Calculations on a (001) film of Co (about 9 Å thick) with GGA-PBE yield a net magnetization of 1.7 Bohr magnetons per atom.

With DFT-LDA, we obtain for a 2D sheet of VSnS4 (space group P2/m, no. 10) (1-layer) a net magnetization of 0.1 Bohr magnetons per atom.

Calculations on the (1 1 0) face of RuFe2Ni (space group P4/mmm, no. 123) (t_film = 6.3 Å) with GGA-PBE yield a net magnetization of 1.9 Bohr magnetons per atom.

Calculations on CuCrBr4 (space group P2/m, no. 10) with HSE yield a net magnetization of 0.5 Bohr magnetons per atom.

With GGA-PBEsol, we obtain for a (110) thin film of Cu (ca. 10 Å thick, outermost copper exchanged for iron) a net magnetization of 0.8 Bohr magnetons per atom.

Calculations on O1-CoO2 with LDA (VWN) yield a net magnetization of 0.2 Bohr magnetons per atom.

Calculations on a (11-20) thin film of Ni (ca. 8 Å thick, outermost nickel exchanged for cobalt) with GGA-PBE yield a net magnetization of 1.0 Bohr magnetons per atom.

Calculations on the (110) surface of FeCoNi2 (space group Pmmm) (8.0 Å film) with GGA-PBEsol yield a net magnetization of 1.4 Bohr magnetons per atom.

Calculations on the (0 1 0) face of CrFeTe2 (space group Imm2, no. 44) (t_film = 17.1 Å) with GGA-PBE yield a net magnetization of 1.6 Bohr magnetons per atom.

With DFT-LDA, we obtain for the (1 1 0) face of half-Heusler MnNiAs (t_film = 10.0 Å) a net magnetization of 1.3 Bohr magnetons per atom.

With GGA-PBEsol, we obtain for Co2PdPt3Ni2 (space group Amm2, no. 38) a net magnetization of 0.8 Bohr magnetons per atom.

Calculations on the (0 0 1) face of NiAu (space group C2/m, no. 12) (t_film = 4.3 Å) with vdW-DF-C09 yield a net magnetization of 0.3 Bohr magnetons per atom.